First-principles data

low-density amorphous InGaZnO4 (4.75 g/cm³), O atom (bonded to 2 In and 1 Ga; to 2 In, 1 Ga and 1 Zn without the defect; 3.21 Å from the defect) at an O vacancy holding one H (charge -1; as H on metal; the missing O was bonded to 1 In and 3 Zn; nearest metals Zn at 1.7 Å, In at 2.0 Å, Zn at 2.3 Å, Zn at 3.1 Å and Zn at 3.2 Å) by r²SCAN (remark: not checked against measurements; a learned potential made the glass; it may ionize in a larger cell; metals trap two of the electrons, and in HSE06 such forms are almost never as stable as charge +1; without the cell's charged background, about 0.2 eV higher per unit of positive charge; with the core hole its sign may differ) => ΔEB(O 1s, initial state) with respect to the pristine-film O average 0.12 eV, ΔEB(O 1s, initial state) with respect to the same site in the defect-free cell -0.01 eV